crystal & symmetry & theory & remark & average DOS within approximately ±0.4 eV of the Fermi level [states/eV per atom] \\
\hline
Ti$_4$HfRuC$_2$N$_4$ & C2 & r2SCAN & doubtful & 0.511 \\